First-principles data

Ce1 O4 Si1 (I41/amd), Pr-for-Ce substitution (PrCe) | r2SCAN with HSE06 band edges (remark: further charges may be stable; 4f levels left out) | charge-state transition level (−/0) referenced to the VBM 0.45 eV | charge-state transition level (−/0) under the CBM 2.73 eV
cavoite (CaV3O7), (100)-oriented surface, top layer Ca, then 2 O, O and 2 V, from the bulk band edges | hybrid DFT (HSE06) | electron affinity 0.39 eV
2H-AlN, Zr-N pair (Zr_{Al}–N_{i}) | DFT (r2SCAN) | charge-state transition level (+/2+) referenced to the VBM 0.23 eV | charge-state transition level (0/+) referenced to the VBM 1.34 eV | charge-state transition level (2−/0) referenced to the VBM 3.75 eV
ordered Ga1.75Al0.25O3 (P-1), Al vacancy (V_{Al}) diffusion, ion charge: 3, path: the easiest | r2SCAN on a learned potential's paths | migration barrier via the ion's own sites only 4.90 eV
monoclinic Ba2TiO4, C-for-O substitution (CO), atomic position 4e: 0.14, 0.68, 0.64 | r2SCAN with HSE06 band edges (remark: further charges may be stable) | charge-state transition level (2−/−) referenced to the VBM 4.03 eV | charge-state transition level (2−/−) under the CBM 1.70 eV
C3 Ca3 Cl2 (Cmcm), (010)-oriented surface, top layer half a layer of Cl, then Cl, from the bulk band edges | hybrid DFT (HSE06) | electron affinity 3.05 eV
As2Se2S (C2/m), Se on As's site, site 4i at 0.11 0 0.42 | r2SCAN+rVV10 with HSE06 band edges | unpaired-spin count for q = +1 0.00 | unpaired-spin count for q = 0 1 | unpaired-spin count for q = -1 0.00 | unpaired-spin count for q = -3 0.00
Ga1 In1 O4 Zn1 (P2/m), vacancy-H pair (V_{In}–H_{i}), long-range-ordered alloy | hybrid DFT (HSE06) (remark: the host may rearrange around v_In–H_i(+1); the host may rearrange around v_In(0)) | binding energy Eb for V_{In}^{×} + H_{i}^{•} -> (V_{In}–H_{i})^{•} (positive means attraction) 1.64 eV
Ba1 O14 P4 Rh2 (P-1), (001)-oriented surface, top layer O, then O | DFT (r2SCAN) | outward relaxation of surface O atoms relative to the slab center -0.06 Å
beta-Mo2N, dilute B-for-N substitution (BN) | DFT (r2SCAN) (remark: with a chemical potential of -1.09 eV for the replaced atom) | heat of solution with respect to the pure elemental solute -0.48 eV
Cl1 La1 Se1 (Pnma), (100)-oriented surface, top layer Se, then Cl | r2SCAN+rVV10 | filled surface-state level above Ev 0.31 eV | direction-averaged surface stress (tensile positive) 1.5 N/m
O3 Ti2 (Immm), (101)-oriented surface, top layer Ti, then O | r2SCAN+U | γ_surf 1.29 J m-2
ordered Hg0.25Zn0.75Se (Pmn21), (110)-oriented surface, top layer HgSe, then ZnSe, from the bulk band edges | hybrid DFT (HSE06) | electron affinity 4.34 eV
wolframite-type FeNbO4, (001)-oriented surface, top layer 2 O, then FeNb | r2SCAN+U | γ_surf 1.39 J m-2
ordered In0.2Al0.8Sb (Imm2), (010)-oriented surface, top layer InSb, then AlSb, from the bulk band edges | r2SCAN+rVV10 | electron affinity 3.54 eV
GaSb (F-43m), Br migration by the interstitial mechanism, zinc-blende, charge +1 | DFT (r2SCAN) (remark: The final single points moved r2SCAN's barrier by -0.14 eV, so it depends on the k-points, or on which electronic state a run finds) | migration barrier for 3D percolation 1.20 eV